cesium hexachloroselenate(IV) (Cs2SeCl6) (Fm-3m), neutral interstitial cesium (Cs_{i}), periodic cell with 36 atoms by DFT-HSE06 (remark: doubtful) -> calculated widest DOS gap near the Fermi level E_F 1.419 eV
CaNi4O8 (R-3m) by HSEsol -> calculated widest DOS gap near the Fermi level E_F 1.411 eV, calculated energy gap between occupied and unoccupied states 1.411 eV, highest spin magnetic moment among all atomic sites 1.686 μB
Cu2HgSiS2Te2 (C2), zinc at the copper position (Zn_{Cu}), 1-in-8 replacement by DFT-HSE06 -> calculated widest DOS gap near the Fermi level E_F 0.868 eV, calculated energy gap between occupied and unoccupied states 0.000 eV
Li2MgRuO4 (P2/m) by CAM-B3LYP (remark: doubtful) -> calculated widest DOS gap near the Fermi level E_F 5.310 eV
Cr3Mn3O8 (C2/m) by PBEsol+U (remark: not the ground state) -> calculated widest DOS gap near the Fermi level E_F 0.397 eV, calculated energy gap between occupied and unoccupied states 0.397 eV
K2NiF4-type C2S, nickel at the calcium position (Ni_{Ca}), 10% Ni substitution by DFT-HSE06 -> calculated widest DOS gap near the Fermi level E_F 4.139 eV, calculated energy gap between occupied and unoccupied states 4.139 eV, total spin magnetic moment of the cell 2 μB, highest spin magnetic moment among all atomic sites 1.752 μB
Li4HF3 (Pm-3m), neutral fluorine vacancy defect (Vac_{F}), periodic cell with 32 atoms by HSE12s -> calculated widest DOS gap near the Fermi level E_F 3.959 eV, calculated energy gap between occupied and unoccupied states 1.974 eV, total spin magnetic moment of the cell 1 μB, highest spin magnetic moment among all atomic sites 0.017 μB
2H-ScCuO2 (P6_3/mmc), mercury at the copper position (Hg_{Cu}), 1-in-8 replacement by GW (G0W0@r2SCAN) (remark: doubtful) -> calculated widest DOS gap near the Fermi level E_F 0.968 eV [measured: undoped ScCuO2 (phase not stated): optical gap 3.3 eV]
Hg2Zn5Se7 (Imm2) by DFT-HSE06 -> calculated widest DOS gap near the Fermi level E_F 1.392 eV, calculated energy gap between occupied and unoccupied states 1.392 eV
antifluorite disodium selenide by RS-DDH -> calculated widest DOS gap near the Fermi level E_F 3.680 eV, calculated energy gap between occupied and unoccupied states 3.680 eV
In4Ga3P6As (R3m), Sb substituting for P (site 1 of 6), 1 in 18 by DFT-HSE06 -> calculated widest DOS gap near the Fermi level E_F 1.050 eV, calculated energy gap between occupied and unoccupied states 1.050 eV
MgCoCrS4 (Imma) by DFT-HSE06 -> calculated widest DOS gap near the Fermi level E_F 1.855 eV, calculated energy gap between occupied and unoccupied states 1.855 eV, highest spin magnetic moment among all atomic sites 2.892 μB